DFT results

- TaFeB (P-62m): r2SCAN calculated density 12.49 g cm⁻³, formation energy with respect to competing phases 32 meV/atom, atomization energy per atom 6.84 eV/atom, density of states at the Fermi level 0.39 per eV per atom
- Ni₆AsSe₂ (P-62m): PBEsol calculated density 8.68 g cm⁻³, formation energy with respect to competing phases 140 meV/atom, density of states at the Fermi level 0.82 per eV per atom
- lanthanum cobalt nitride (LaCoN₂) (I-42d): r2SCAN cell volume per atom 13.2 Å3/atom
- Ca2Mg2ThGe3O12 (I-42d): HSE06 theoretical smallest direct gap 4.97 eV